Computed values

Q: What does RPBE harmonic vibrations give for platinum on cobalt on ruthenium (0001) at a temperature of 200 °C?
A: The M-CO stretch of atop CO is 410 cm⁻¹ and the C-O stretch of atop CO is 2057 cm⁻¹.